- Mo3Si [Pm-3n], Y migration by the vacancy mechanism, on Mo's site, paired with a vacancy of Mo: RPBE on r²SCAN geometries (remark: not checked against measurements) solute–vacancy binding enthalpy at 0 K (positive when the pair is bound) 1.75 eV
- V2AlC [P63/mmc], Os migration by the vacancy mechanism, on Al's site, paired with a vacancy of Al: RPBE on r²SCAN geometries (remark: not checked against measurements) solute–vacancy binding enthalpy at 0 K (positive when the pair is bound) -0.03 eV
- OsAl [Pm-3m, cubic], vacancy-mediated migration of Ni, on Al's site, paired with a vacancy of Al: PBEsol on r²SCAN geometries (remark: not checked against measurements; in the lowest pair an atom of Os has filled the Al vacancy and left its own site empty) solute–vacancy binding enthalpy at 0 K (positive when the pair is bound) 0.19 eV
- moly disilicide [I4/mmm, tetragonal], vacancy-mediated migration of Cd, on Si's site, paired with a vacancy of Si: optB86b-vdW on r²SCAN geometries (remark: not checked against measurements; may not be converged with the cell's size) solute–vacancy binding enthalpy at 0 K (positive when the pair is bound) -0.06 eV
- niobium subnitride [P-31m, trigonal], vacancy-mediated migration of Cr, on Nb's site, paired with a vacancy of Nb: PBEsol on r²SCAN geometries (remark: not checked against measurements) solute–vacancy binding enthalpy at 0 K (positive when the pair is bound) 0.31 eV
- ruthenium monosilicide [Pm-3m, cubic], vacancy-mediated migration of Mn, on Ru's site, paired with a vacancy of Ru: optB86b-vdW on r²SCAN geometries (remark: not checked against measurements) solute–vacancy binding enthalpy at 0 K (positive when the pair is bound) -0.04 eV
- Ni2Al3 [P-3m1, trigonal], vacancy-mediated migration of Ir, on Al's site, paired with a vacancy of Al: RPBE on r²SCAN geometries (remark: not checked against measurements; the host rearranges differently round the pair and the lone vacancy; in the lowest pair an atom of Ni has filled the Al vacancy and left its own site empty) solute–vacancy binding enthalpy at 0 K (positive when the pair is bound) 0.40 eV
- TaN [P-62m], W migration by the vacancy mechanism, on Ta's site, paired with a vacancy of Ta: RPBE on r²SCAN geometries (remark: not checked against measurements; may not be converged with the cell's size) solute–vacancy binding enthalpy at 0 K (positive when the pair is bound) 0.40 eV
- tantalum diboride [P6/mmm, hexagonal], vacancy-mediated migration of Nb, on Ta's site, paired with a vacancy of Ta: PBEsol on r²SCAN geometries (remark: not checked against measurements) solute–vacancy binding enthalpy at 0 K (positive when the pair is bound) -0.01 eV
- rhodium monosilicide [Pnma, orthorhombic], vacancy-mediated migration of Ir, on Rh's site, paired with a vacancy of Rh, axes b < a < c: DFT-r2SCAN (remark: not checked against measurements) solute–vacancy binding enthalpy at 0 K (positive when the pair is bound) 0.16 eV
- divanadium nitride [P-31m, trigonal], vacancy-mediated migration of Cd, on V's site, paired with a vacancy of V: RPBE on r²SCAN geometries (remark: not checked against measurements) solute–vacancy binding enthalpy at 0 K (positive when the pair is bound) 0.59 eV
- rhodium aluminide [Pm-3m, cubic], vacancy-mediated migration of Cd, on Rh's site, paired with a vacancy of Rh: DFT-r2SCAN (remark: not checked against measurements; may not be converged with the cell's size) solute–vacancy binding enthalpy at 0 K (positive when the pair is bound) 0.24 eV
- VN [P-6m2], Zn migration by the vacancy mechanism, on V's site, paired with a vacancy of V: PBEsol on r²SCAN geometries (remark: not checked against measurements; a structure wasn't relaxed in its final electronic state) solute–vacancy binding enthalpy at 0 K (positive when the pair is bound) 0.52 eV
- titanium silicocarbide [P6_3/mmc, hexagonal], vacancy-mediated migration of Cd, on Si's site, paired with a vacancy of Si: DFT-r2SCAN (remark: not checked against measurements) solute–vacancy binding enthalpy at 0 K (positive when the pair is bound) -0.04 eV
- Ru2Al3 [I4/mmm, tetragonal], vacancy-mediated migration of K, on Al's site, paired with a vacancy of Al: DFT-r2SCAN (remark: not checked against measurements) solute–vacancy binding enthalpy at 0 K (positive when the pair is bound) 1.19 eV
- dinickel silicide [Pnma, orthorhombic], vacancy-mediated migration of Y, on Ni's site, paired with a vacancy of Ni, axes b < a < c: DFT-r2SCAN (remark: not checked against measurements; the host rearranges differently round the pair and the lone vacancy) solute–vacancy binding enthalpy at 0 K (positive when the pair is bound) 0.58 eV